Simulation summary

* ordered Hf$_{0.75}$Zr$_{0.25}$O$_{2}$ (No. 38): r2SCAN meta-GGA (remark: without LO-TO splitting) top zone-centre optical mode 693 cm⁻¹
* C$_{3}$H$_{6}$NSb (No. 15), under 2 GPa pressure: r2SCAN+D3(BJ) (remark: without LO-TO splitting) top zone-centre optical mode 3202 cm⁻¹
* CrFe$_{2}$Pt (No. 119): DFT-LDA (remark: doubtful; without LO-TO splitting) top zone-centre optical mode 273 cm⁻¹
* Pd$_{7}$AlGe$_{2}$ (No. 139): PET-OMat-S (machine-learned potential) (remark: without LO-TO splitting) top zone-centre optical mode 235 cm⁻¹
* Mg6MnO8 (Fm-3m): PET-OMat-S (machine-learned potential) (remark: without LO-TO splitting) top zone-centre optical mode 586 cm⁻¹
* FePt9Cu2 (P4/mmm): EAM (force field) (remark: without LO-TO splitting) top zone-centre optical mode 202 cm⁻¹
* C$_{4}$H$_{7}$BrINS$_{2}$ (No. 9), under 3 GPa pressure: rVV10 (remark: without LO-TO splitting) top zone-centre optical mode 3113 cm⁻¹
* MnFe4Ni3 (C2): MEAM (force field) (remark: without LO-TO splitting) top zone-centre optical mode 265 cm⁻¹
* AgAlSnO4 (I-4): MACE-MPA-0 (machine-learned potential) (remark: without LO-TO splitting) top zone-centre optical mode 793 cm⁻¹
* BaAuP (No. 187): PET-OMat-S (machine-learned potential) (remark: without LO-TO splitting) top zone-centre optical mode 164 cm⁻¹
* AgBiS2 (P4mm): MACE-MPA-0 (machine-learned potential) (remark: without LO-TO splitting) top zone-centre optical mode 278 cm⁻¹
* MoRu$_{5}$CoAl$_{5}$ (No. 119): PET-OMat-S (machine-learned potential) (remark: without LO-TO splitting) top zone-centre optical mode 371 cm⁻¹
* Dy2CuGa (P4/mmm): SevenNet-l3i5 (machine-learned potential) (remark: not the ground state; without LO-TO splitting) top zone-centre optical mode 128 cm⁻¹
* CH$_{8}$N$_{4}$O$_{4}$Se (No. 2): MACE-MPA-0+D3(BJ) (machine-learned potential) (remark: without LO-TO splitting) top zone-centre optical mode 3351 cm⁻¹
* CsSrSb (No. 194): MACE-MPA-0 (machine-learned potential) (remark: without LO-TO splitting) top zone-centre optical mode 102 cm⁻¹
* CaMgPF (No. 129): rev-vdW-DF2 (remark: without LO-TO splitting) top zone-centre optical mode 404 cm⁻¹